Calculated properties

| compound | system | functional | remark | result |
|---|---|---|---|---|
| interstitial C at the asymmetric 70° grain boundary (10 -6 -4 1)/(8 -6 -2 -9) in hcp Ru | site ranked 59 of 94 from the most stable by a learned potential, 0.99 solute atoms per nm² | r2SCAN + Landauer transport | this method missed its lab check on pure metals' clean boundaries | additional specific resistance due to the solute 0.112 fΩ m²; areal resistance 0.872 fΩ m²; mean electron reflection probability for incidence from the (10 -6 -4 1) grain 55.2 %; mean electron reflection probability for incidence from the (8 -6 -2 -9) grain 60.6 %; specific Landauer conductance (per unit area) 0.6643 ×10¹⁵ S/m² |
| O interstitial at the asymmetric Σ27 (1 -4 1)/(-11 -4 5) grain boundary in fcc Cu (35.4° misorientation) | rank 48 among 91 sites, lowest MLIP energy first, solute density 1.23 nm⁻² | r2SCAN + Landauer transport | this method missed its lab check on pure metals' clean boundaries | additional specific resistance due to the solute 0.156 fΩ m²; areal resistance 0.323 fΩ m²; average electron reflection coefficient 26.7 %; specific Landauer conductance (per unit area) 0.8284 ×10¹⁵ S/m² |
| Si at the Σ3 (111)[1-10] symmetric tilt grain boundary in bcc Mo | taking the place of molybdenum atoms, 2.91 solute atoms per square nanometre | PBEsol + Landauer transport | the same calculation in r2SCAN missed its lab check on pure metals' clean boundaries | additional specific resistance due to the solute 0.169 fΩ m²; areal resistance 0.938 fΩ m²; average electron reflection coefficient 54.0 %; specific Landauer conductance (per unit area) 0.5758 ×10¹⁵ S/m² |
| Si-substituted Σ5 (210)[001] STGB (Ru site) of CsCl-type RuAl | 0.84 solute atoms/nm² | r2SCAN + Landauer transport | this method missed its lab check on pure metals' clean boundaries; may not be converged | additional specific resistance due to the solute 0.56 fΩ m²; areal resistance 2.37 fΩ m²; average electron reflection coefficient 76.0 %; specific Landauer conductance (per unit area) 0.3207 ×10¹⁵ S/m² |
| Ta on the Ni site at the Σ3 (112)[1-10] symmetric tilt grain boundary of CsCl-type NiAl | 1.24 solute atoms/nm² | LAK + Landauer transport | the same calculation in r2SCAN missed its lab check on pure metals' clean boundaries; may not be converged | additional specific resistance due to the solute 0.347 fΩ m²; areal resistance 0.654 fΩ m²; average electron reflection coefficient 40.6 %; specific Landauer conductance (per unit area) 0.6208 ×10¹⁵ S/m² |